{"formula": "Zn2GaAl3O8", "sg": "Cm", "case": "neutral O vacancy (site 4 of 8), 28-atom cell, from the pure elements", "xc": "vdW-DF2", "remark": "doubtful: it includes the strain energy of another functional's geometry", "energy of formation [eV]": 2.97}
{"formula": "Ga₄AlPAs₄", "sg": "Cm", "case": "neutral P-on-As antisite (site 4 of 4), supercell size: 30 atoms, reference: pure elements", "xc": "GGA-PBEsol", "energy of formation [eV]": -0.16}
{"formula": "CuCrO2", "sg": "C2/m", "case": "neutral Cr-on-Cu antisite, 32-atom cell, from the pure elements", "xc": "LAK", "remark": "doubtful: it includes the strain energy of another functional's geometry", "energy of formation [eV]": 0.21}
{"formula": "CoPt3Ge2Si2", "sg": "Pm", "case": "neutral Pt-on-Co antisite, 32-atom cell, from the pure elements", "xc": "SevenNet-l3i5 (machine-learned potential)", "energy of formation [eV]": -0.37}
{"formula": "Mg₂CdZnTe₄", "sg": "Cm", "case": "neutral missing Te atom (next to 1 Cd, 2 Mg and 1 Zn), supercell size: 32 atoms, reference: pure elements", "xc": "AM05", "remark": "doubtful: it includes the strain energy of another functional's geometry", "energy of formation [eV]": 3.07}
{"formula": "B1 magnesia", "case": "neutral missing O atom, supercell of 32 atoms, under oxygen-rich conditions", "xc": "SevenNet-0 (machine-learned potential)", "remark": "doubtful: it includes the strain energy of another functional's geometry", "energy of formation [eV]": 7.33}
{"formula": "zinc-blende gallium(III) phosphide", "sg": "F4̄3m", "case": "neutral P-on-Ga antisite, supercell of 32 atoms, under phosphorus-rich conditions", "xc": "PBE+D3(BJ)", "remark": "doubtful: it includes the strain energy of another functional's geometry", "energy of formation [eV]": 2.04}
{"formula": "wurtzite AlP", "sg": "P63mc", "case": "neutral O interstitial, 48-atom cell, P-rich", "xc": "GGA-PBEsol", "energy of formation [eV]": -1.83}
{"formula": "B₁₂P₆As₃BiSb₂", "sg": "Pm", "case": "neutral As-on-B antisite (site 9 of 9), supercell size: 24 atoms, reference: pure elements", "xc": "PET-MAD-S 1.6 (machine-learned potential)", "remark": "doubtful: the cell, or its vacuum, may be too small for this result", "energy of formation [eV]": 2.73}
{"formula": "ordered Si₀.₁₂₅Ge₀.₈₇₅", "sg": "R3m", "case": "neutral missing Ge atom (site 1 of 3), (111) biaxial strain ε = +1.6%, 32-atom cell, Si-rich limit", "xc": "optB88-vdW", "remark": "doubtful: it includes the strain energy of another functional's geometry", "energy of formation [eV]": 2.24}
{"formula": "Na₆AsPS₈", "sg": "P4̄", "case": "neutral missing Na atom (site 3 of 4), supercell size: 32 atoms, reference: pure elements", "xc": "r²SCAN", "energy of formation [eV]": 3.31}
{"formula": "TiNbSiGe", "sg": "Cm", "case": "neutral missing Ge atom, supercell size: 32 atoms, reference: pure elements", "xc": "r2SCAN+SOC", "remark": "doubtful: it includes the strain energy of another functional's geometry", "energy of formation [eV]": 2.05}
{"formula": "Ge₂Si₅", "sg": "Cm", "case": "neutral missing Si atom (site 6 of 10), supercell of 42 atoms, under silicon-rich conditions", "xc": "GGA-PBEsol", "energy of formation [eV]": 2.53}
{"formula": "NaAgO", "sg": "I4/mmm", "case": "neutral Ag-on-Na antisite, supercell size: 36 atoms, reference: pure elements", "xc": "PBEsol+D3", "remark": "doubtful: it includes the strain energy of another functional's geometry", "energy of formation [eV]": 2.44}
{"formula": "NiSi2", "sg": "I4/mcm", "case": "neutral Ni-on-Si antisite, under +0.8% of biaxial strain in the (001) plane, 24-atom cell, Si-rich", "xc": "GGA-PBEsol", "energy of formation [eV]": 0.61}
{"formula": "tantalum digermanide", "sg": "P3₂12", "case": "neutral H interstitial defect, supercell of 27 atoms, under germanium-rich conditions", "xc": "GGA-PBEsol", "energy of formation [eV]": 0.77}
{"formula": "InAlPAs", "sg": "Pmm2", "case": "neutral As-on-In antisite, supercell size: 32 atoms, reference: pure elements", "xc": "GGA-PBE", "energy of formation [eV]": 1.63}
{"formula": "ordered Ge₀.₃₇₅Si₀.₆₂₅", "sg": "Cm", "case": "neutral Ge-on-Si antisite (site 2 of 5), supercell of 32 atoms, under silicon-rich conditions", "xc": "r²SCAN", "remark": "doubtful: it includes the strain energy of another functional's geometry", "energy of formation [eV]": -0.04}
{"formula": "Sr2H3I", "sg": "P-3m1", "case": "neutral I vacancy, 24-atom cell, from the pure elements", "xc": "GGA-PBEsol", "remark": "doubtful: it includes the strain energy of another functional's geometry", "energy of formation [eV]": 3.80}
{"formula": "beta-GaAlO₃", "case": "neutral missing O atom (next to 2 Al and 1 Ga), supercell size: 30 atoms, reference: pure elements", "xc": "PBE+D3(BJ)", "remark": "doubtful: it includes the strain energy of another functional's geometry", "energy of formation [eV]": 5.99}
{"formula": "ordered Sc₀.₆In₀.₄N", "sg": "C2/m", "case": "neutral missing N atom (next to 4 In and 2 Sc), supercell size: 30 atoms, reference: pure elements", "xc": "GGA-PBE", "energy of formation [eV]": 1.78}
{"formula": "ordered Si₀.₅Ge₀.₅", "sg": "P3m1", "case": "neutral missing Ge atom (site 4 of 4), supercell of 32 atoms, under germanium-rich conditions", "xc": "MACE-MPA-0 (machine-learned potential)", "energy of formation [eV]": 2.59}
{"formula": "FeGa₂Te₄", "sg": "P4̄2m", "case": "neutral Fe self-interstitial, supercell size: 28 atoms, reference: pure elements", "xc": "PET-OMat-S (machine-learned potential)", "remark": "not the ground state", "energy of formation [eV]": 0.84}
{"formula": "NbWSi4", "sg": "Cmmm", "case": "neutral Si vacancy (next to 3 Nb, 5 Si and 2 W), 36-atom cell, from the pure elements", "xc": "MACE-MPA-0 (machine-learned potential)", "energy of formation [eV]": 1.98}